First-principles data

| crystal | space group | case | theory | remark | result |
|---|---|---|---|---|---|
| orthorhombic RhSi (rhodium silicide) | Pnma, #62 | substitutional nickel impurity at the silicon site | r2SCAN meta-GGA | not checked against measurements; it's magnetic in only some functionals | formation energy relative to the most stable Ni site in the extreme Rh-rich limit, where a native defect has zero formation energy 0.00 eV; formation energy relative to the most stable Ni site in the extreme Si-rich limit, where a native defect has zero formation energy 4.70 eV; defect formation energy relative to the lowest-energy Ni site, with chemical potentials halfway between their extremes 1.60 eV |
| TaSi2 | P6222 | Ni on Si's site | r2SCAN meta-GGA | not checked against measurements | formation energy relative to the most stable Ni site in the extreme Ta-rich limit, where a native defect has zero formation energy 0.00 eV; formation energy relative to the most stable Ni site in the extreme Si-rich limit, where a native defect has zero formation energy 2.32 eV; defect formation energy relative to the lowest-energy Ni site, with chemical potentials halfway between their extremes 0.00 eV |